Simulation summary

r2SCAN+rVV10 run on ThPb2KrO4 [P4/mmm] finished: rigidity modulus = 20 GPa, Young's modulus = 48 GPa
r²SCAN run on ordered Zr0.5Ti0.5Zn2 [F-43m] finished: largest atomic magnetic moment = 1.36 μ_B, magnetization = 0.31 T, absolute spin polarisation at the Fermi level = 20 %, energy of the lowest non-ferromagnetic order relative to the ferromagnetic state = 48 meV per magnetic atom